Calculated properties

At the PBEsol level, Li3TaSe4 (P-43m, cubic) (remark: without LO-TO splitting) shows an ω_max(Γ) of 400 cm⁻¹.
At the r2SCAN level, ordered In0.8Ga0.2Sb (Imm2, orthorhombic) ((001) biaxial strain, ε = +1.2%) shows a lattice parameter a of 4.640 angstrom, a cell length b of 23.16 angstrom, a c of 6.379 angstrom, a crystallographic density Dx of 5.512 g/cm³, an average nearest-neighbor distance ⟨dNN⟩ of 2.778 angstrom and a d_min(Sb–first shell) of 2.675 angstrom.
At the HSE06 level, NbWMo2 (F-43m, cubic) shows a formation energy per atom of -0.07 eV atom⁻¹.
According to PBEsol, Al2S3 (Imm2) has an atomic volume of 21.3 Å³ per atom.
According to rVV10, AlGaNP (P1) has a maximum phonon frequency at Γ (simulation cell) of 641.7 cm⁻¹ and an alloy formation enthalpy from the R3m parent compounds Al2NP and Ga2NP of -17.88 meV atom⁻¹.
At the r2SCAN level, magnesium silicide (Mg2Si) (P-62m, hexagonal) shows a basal-plane ρe-ph at 300 K of 69.59 μΩ·cm, a phonon-limited resistivity along the c axis at 300 K of 24.79 μΩ·cm, an electron-phonon coupling parameter of 0.403 and an electronic mean free path at T = 300 K of 8.628 nm.
According to HSE06+D3, HRhS2 (Pmn21) (-1% biaxial strain in the (010) plane) has a longest Rh bond length in the first coordination shell of 2.362 angstrom and a lattice strain Δd/d0 of the (010) planes of 1.183 %.
According to mBEEF, Cs2GeCl2Br2 (I4/mmm, tetragonal) has a hole eff. mass (directional harmonic avg.) of 0.318 m0.
At the HSE06+D3(BJ) level, Hf3S3SeTe2 (P31m, trigonal) (remark: without LO-TO splitting) shows an ω_max(Γ) of 302 cm⁻¹.
According to PET-OMat-S (machine-learned potential), Mo2PtCu (Pmm2, orthorhombic) has a B0 of 232 GPa.
According to PBEsol, ordered ZnS0.6Se0.4 (I-4m2, tetragonal) has a static dielectric constant of 9.6.
At the LDA level, Ti4RuPtSi4 (C2/m, monoclinic) shows a near-Fermi-level density of states (DOS, window half-width ≈ 0.4 eV) of 0.740 states/eV per atom.